First-principles data

With r2SCAN+rVV10, we obtain for Ba4IrCuZn2 intermetallic [No. 187] a density of states at the Fermi level of 0.58 per eV per atom.
With r2SCAN, we obtain for Ti3Zn2Al2 [Immm] an average Bader charge of Ti of 0.95 e, an average Bader charge of Zn of -1.21 e and an average Bader charge of Al of -0.22 e.
With r2SCAN, we obtain for Ba2PtAuZn [P21/m] an imaginary dielectric function ε2 (interband only) at 0.5 eV of 46, an imaginary dielectric function ε2 (interband only) at 0.75 eV of 35, an imaginary dielectric function ε2 (interband only) at 1 eV of 29, an imaginary dielectric function ε2 (interband only) at 1.25 eV of 19, an imaginary dielectric function ε2 (interband only) at 1.5 eV of 18 and an imaginary dielectric function ε2 (interband only) at 2 eV of 11.
With r2SCAN+U, we obtain for NaV4O8 (sodium vanadium oxide) [No. 8] a theoretical lowest direct bandgap of 0.50 eV.